Simulation summary

CH4 on unpassivated amorphous HfO2 (adsorbed as the whole molecule, 0.84 per square nanometre) was studied in HSE06-D3//r2SCAN+rVV10 (remark: not checked against measurements; one small patch, and a learned potential made the glass), where its electronic adsorption energy ΔE_ads, exothermic negative equals -0.44 eV.
F2 on an isolated monolayer of WS2 (adsorbed as the whole molecule, 0.72 per square nanometre) was studied in ωB97M-V//r2SCAN+rVV10 (remark: not checked against measurements; at best metastable, as a reacted form is lower in r2SCAN+rVV10), where its electronic adsorption energy ΔE_ads, exothermic negative equals -0.11 eV.
Al(NMe2)3 adsorbed on bare monoclinic ZrO2(-111) (adsorbed as the whole molecule, 0.75 per square nanometre) was studied in ωB97M-V//r2SCAN+rVV10 (remark: not checked against measurements; counts from the monomer, though the vapour can be largely dimers), where its electronic adsorption energy ΔE_ads, exothermic negative equals -4.23 eV.
Within r2SCAN+rVV10, CoCp2 adsorbed on bare Cu2O(111) (adsorbed as the whole molecule, 0.81 per square nanometre) (remark: not checked against measurements; partly dissociated, with a bond stretched by over 18%; a dense layer's value rather than a lone molecule's; the surface is metastable, as it has a lower form) is found to have an electronic adsorption energy ΔE_ads, exothermic negative of -1.66 eV.